First-principles data

## Ti2MoAu (Ama2, orthorhombic)
DFT-HSE06 results
remark: doubtful: the average over energy may be far from the value at the Fermi level itself, and can even change the other way
density of states N(E) averaged over approximately E_F ± 0.2 eV: 0.463 states/eV per atom

## Ra2YMoO6 (Fm-3m, cubic)
DFT-PBEsol results
density of states N(E) averaged over approximately E_F ± 0.2 eV: 0.349 states/eV per atom
shear modulus (VRH average): 82.17 GPa
aggregate Young's modulus Y (VRH): 208.3 GPa
stiffness matrix element C11: 287.9 GPa
stiffness matrix element C12: 79.84 GPa
stiffness matrix element C44: 70.14 GPa

## RhNiCuSi (F-43m, cubic)
DFT-PBEsol results
density of states N(E) averaged over approximately E_F ± 0.2 eV: 0.540 states/eV per atom
mean Fermi speed: 4.499 10⁵ m/s
stiffness matrix element C11: 217.6 GPa
stiffness matrix element C12: 238.8 GPa
stiffness matrix element C44: 81.72 GPa

## Sc8In (I4/mmm, tetragonal)
DFT (LDA) results
density of states N(E) averaged over approximately E_F ± 0.2 eV: 1.840 states/eV per atom